Calculated properties

Compound; Space group; Functional; Result
Cr-Co-Al compound CrCo4Al3; Im-3m; PBE; "density 6.60 g/cm³; energy above competing phases 56 meV/atom; cohesive energy 4.70 eV/atom; states at Fermi level 0.88 per eV per atom"
BaNiO2 (barium nickel oxide); I-42d; r2SCAN+U; "density 6.16 g/cm³; energy above competing phases 167 meV/atom"
Lu2Co11Ni6; R-3m; r²SCAN; "density 9.64 g/cm³; energy above competing phases 24 meV/atom; cohesive energy 4.81 eV/atom; states at Fermi level 0.63 per eV per atom"
Lu2SbSe3I3; Cm; rev-vdW-DF2; density 5.95 g/cm³
MnTaO2F4; P1; r2SCAN+U; density 5.10 g/cm³
Sc2Zr3Si4 (scandium zirconium silicide); P21/c; PBE; "density 4.74 g/cm³; cohesive energy 5.84 eV/atom; states at Fermi level 0.81 per eV per atom"
Gd-Zr-Ir compound GdZrIr4; F-43m; r²SCAN; "density 16.18 g/cm³; energy above competing phases 93 meV/atom; cohesive energy 7.12 eV/atom; states at Fermi level 0.62 per eV per atom"
Rb2MnCl5 (rubidium manganese chloride); Cmcm; r2SCAN+U+rVV10; "density 2.94 g/cm³; energy above competing phases 37 meV/atom"